[PBEsol] TiAl2GaO6 [R3]: density = 4.733 g/cc, average nearest-neighbor distance ⟨dNN⟩ = 1.903 Å, a = 4.937 Å, c lattice constant = 13.34 Å, average distance between Al and its 6 nearest neighbours = 1.934 Å, average distance between Ga and its 6 nearest neighbours = 2.015 Å
[PBE] ordered ZnTe0.25S0.75 [#215]: density = 4.513 g/cc, average nearest-neighbor distance ⟨dNN⟩ = 2.417 Å, a = 5.631 Å, average distance between Te and its 4 nearest neighbours = 2.586 Å, average distance between S and its 4 nearest neighbours = 2.393 Å